One triplet O2 molecule in a-Al$_{2}$O$_{3}$ (at one cell's bottleneck, in a ring of 5 Al and 5 O atoms, centred 1.92 Å from the nearest atom of the undisturbed glass, closest contact O to Al 2.14 Å) was studied in r2SCAN+rVV10 (remark: a learned potential made the glass; the search can miss sites where the gas takes an electron or reacts; for the intact gas, which may also react with the glass; the gas is partly an ion, which semilocal DFT favours; some of the gas's spin passes to the glass; a lower path may be missing), where its length of the diffusive jump over the energy barrier equals 1.7 Å, its maximum net displacement of a glass atom in the jump over the barrier equals 0.4 Å, its E$_{TS}$ − E(shallower site) for that single hop at coarser settings equals 0.53 eV and its activation energy for that single hop out of the deeper well (coarser computational settings) equals 0.68 eV.

Within rev-vdW-DF2, H$_{2}$ adsorbed on CO-precovered Ir(111) with 7.8 CO per nm² (A = 1.03 nm²) (remark: this method missed its lab check on clean surfaces) is found to have a binding energy to the surface (negative if bound) of -0.05 eV and an E$_{ads}$ − E$_{ads}$(clean surface), positive if weaker of -0.01 eV.

Iodine trapped by the osmium vacancy in OsAl [Pm$\bar{3}$m] (I coordination: 8 Al + 6 Os) was studied in r2SCAN+rVV10 on rescaled r2SCAN geometries (remark: not checked against measurements; the lowest interstitial has a host atom off its site, which may take a high barrier to reach; the small cell strains the interstitial, raising its energy), where its interstitial I–vacancy binding energy without zero-point correction (positive = attractive) equals 7.59 eV and its trapping energy of interstitial iodine at the vacancy (positive if trapping is favourable, including r2SCAN zero-point energy) equals 7.60 eV.

Within rev-vdW-DF2, an ordered monolayer of the alcohol C18H38O (R-OH → RO* + ½ H2, R = octadecyl) on bare Ta(110) (3.72 molecules per nm², 2 per cell) (remark: this kind of calculation missed its lab check; such changes were mostly too negative) is found to have a work function shift ΔΦ on coating of -2.12 eV.

A complex of As replacing N and As replacing N in gallium nitride (GaN) (charge +1, spin 1/2, about Cs symmetry, nucleus: Ga with 4 N at 1.93 to 1.95 Å, 5.05 Å from the atom with the most spin, mean of 2 alike) was studied in HSE06 (remark: the isotropic part lacks core polarization), where its A$_{iso}$(⁶⁹Ga) equals 13.0 MHz and its dipolar hyperfine coupling T(⁶⁹Ga) (A∥ = A$_{iso}$ + 2T) equals 2.80 MHz.

Within r2SCAN+rVV10, Pca2₁ Hf$_{0.5}$Zr$_{0.5}$O$_{2}$ with 6.25% Al on cation sites, compensated by vacancies on 1.56% of O sites ((001) epitaxial film, +1% biaxial strain, alloy modeled by one Hf$_{15}$Zr$_{15}$Al$_{2}$O$_{63}$ SQS, polarization reversal of 32 formula units along the lowest path found without constraints) (remark: not checked against measurements; the path passes a structure below both polar states) is found to have a ferroelectric switching energy barrier of 19.7 meV per formula unit.

The reaction Si-O + H2 → Si-H + H-O of one molecule with one Si-O bond in amorphous Hf2Si2O5N2 (at one 1.66 Å bond picked as typical, with the attacked Si bonded to 2 O and 2 N, and the leaving O to 1 Si and 2 Hf at angles of 92° and 97° to the bond) was studied in rev-vdW-DF2 on r2SCAN+rVV10 geometries (remark: barely checked against measurements; a learned potential made the glass; other bonds change too; probably about 0.2 eV too low, to judge by coupled cluster on molecules; the search is unsure in glasses with a metal; the highest of 2 saddles), where its transition state energy E$_{TS}$ (referenced to the free gas and pristine glass) equals 3.05 eV and its activation energy relative to the molecule's lowest-energy state next to the bond equals 2.14 eV.

an O vacancy with added H near the SiO$_{2}$/Si(001) interface (model 3) (in the silicon, 0.3 Å away from interface 1) was studied in HSE06 (remark: one site in one model; not checked against measurements), where its energy released on trapping interstitial hydrogen from 8.3 Å inside the silicon (positive if bound, Fermi energy at the silicon valence band top) equals 1.13 eV, its binding energy E$_{B}$ (reference: H interstitial 8.3 Å into the Si, E$_{F}$ = (E$_{C}$ + E$_{V}$)/2 in Si, positive means bound) equals 1.13 eV and its binding energy relative to interstitial H at a depth of 8.3 Å in the Si (positive if bound) with the Fermi level at the Si conduction band minimum equals 1.10 eV.

Within harmonic transition-state theory on RPBE//rev-vdW-DF2, the reaction Al(N(CH3)2)I2* → AlI2* + N(CH3)2* on Al/Cu-terminated η2-CuAl(001) (axes b < c < a) (remark: the saddle has no imaginary mode on a rigid slab) is found to have a log₁₀ of the forward rate constant k$_{f}$ (s⁻¹) at 200 °C of 5.0, a log₁₀ of the forward rate constant k$_{f}$ (s⁻¹) at 300 °C of 6.5, a log₁₀ of the forward rate constant k$_{f}$ (s⁻¹) at 400 °C of 7.6, a log₁₀(k_−1/s⁻¹), reverse step, per site with θ = 1 for each reacting adsorbate, T = 300 °C of 9.7 and a log10 of the reaction probability per incident gas molecule at 300 °C of -0.3.

A Zn atom (neighbours O at 1.90 and 1.91 Å; H at 1.63 Å; nearest metal Ga at 2.69 Å; 1.55 Å from the defect) at an O vacancy holding one H (charge 0; as H on metal; the missing O was bonded to 1 Ga and 3 Zn; nearest metals Zn at 1.6 Å, Ga at 1.8 Å, Zn at 2.2 Å, Zn at 2.7 Å and Zn at 3.5 Å) in a-In–Ga–Zn–O with cation ratio In:Ga:Zn = 1:3:6 was studied in HSE06 on r2SCAN geometries (remark: not checked against measurements; a learned potential made the glass; the isotropic part lacks core polarization; this form is never the stable one in HSE06), where its ⁶⁷Zn isotropic hyperfine parameter A$_{iso}$ equals 104 MHz, its zinc-67 principal hyperfine parameter A of smallest magnitude equals 90.0 MHz, its principal ⁶⁷Zn HFCC (middle in magnitude) equals 94.0 MHz and its largest-magnitude principal value of the ⁶⁷Zn hyperfine tensor equals 127 MHz.

Within r2SCAN+rVV10, the reaction Si-C + HCl → Si-Cl + H-C of one molecule with one Si-C bond in hydrogenated amorphous silicon carbide (SiC:H) with 42% H (modelled as Si40C44H60) (at one 1.95 Å bond picked as typical, with the attacked Si bonded to 1 H and 3 C, and the leaving C to 4 Si at angles of 108°, 109° and 110° to the bond) (remark: the glass is a bond-switching model) is found to have a calculated zone-center band gap of the bare supercell before adding the molecule of 3.07 eV, a calculated E$_{g}$(Γ) of the cell in the reactant complex of 3.08 eV and a calculated zone-center band gap of the reacted supercell of 3.10 eV.

Ag replacing Ti in tetragonal STO (spin magnetic moments of 1 and 2 μB in charge states 0 and -1, respectively) was studied in r2SCAN (remark: one charge is never the lowest (negative U); depends on the cell's size; may include a distortion of the host itself; such values missed their lab check), where its E(q = 0, R$_{eq}$ of q = -1) − E(q = 0, R$_{eq}$ of q = 0) equals 0.79 eV, its Huang–Rhys S of the final charge state 0 after a vertical transition at the geometry of charge state -1 equals 17, its 1D effective phonon energy ħΩ, charge 0, 0/-1 CCD equals 35 meV, its E(q = -1, R$_{eq}$ of q = 0) − E(q = -1, R$_{eq}$ of q = -1) equals 0.95 eV, its Huang–Rhys S of the final charge state -1 after a vertical transition at the geometry of charge state 0 equals 20 and its 1D effective phonon energy ħΩ, charge -1, 0/-1 CCD equals 39 meV.

Si–Si bond scission in Si(SiH$_{3}$)$_{3}$-SiH$_{3}$ (Si cluster model) by aqueous F⁻ in the presence of NH$_{4}$⁺ (adduct-free direct pathway, 1 M etchant as a preformed complex, 3 added explicit waters) was studied in PBE0-D3(BJ)/SMD//B3LYP-D4 (remark: this method missed its lab check; no saddle was found, so a constrained structure stands in for it), where its ΔG(TS1) vs. separated reactants (Si-F forms, Si-Si breaks, 25 °C) equals 143.9 kJ/mol.

Within r2SCAN on HSE06 geometries, a complex of Zr replacing La and Hf replacing La in hexagonal lanthana [P$\bar{3}$m1] (charge +1, spin 1/2, about Cs symmetry, nucleus: La with 7 O at 2.36 to 2.79 Å, 6.49 Å from the atom with the most spin, mean of 2 alike) (remark: this charge is never the stable one) is found to have an integrated spin magnetization in the atom's Voronoi volume of 0.004 electrons.

the reaction HI* → H* + I* on Ru/Si-terminated CsCl-type RuSi(110) precovered with 5.1 I per nm² (A = 0.97 nm²) was studied in harmonic transition-state theory on RPBE//rev-vdW-DF2 (remark: any barrier to entering the layer is left out), where its log₁₀ of the reaction probability per gas-surface collision at 300 °C, without blocking by the layer equals -7.8.

Within r2SCAN+rVV10, polar orthorhombic (Pca21) HfO2 with La on 9.38% of the cation sites and V on 9.38% of the cation sites (stress-free, one quasi-random Hf26La3V3O64 cell) (remark: not checked against measurements; the polar phase is strongly distorted) is found to have a unit-cell dimension a of 5.368 Å, a cell parameter b of 5.046 Å and a lattice constant c of 5.100 Å.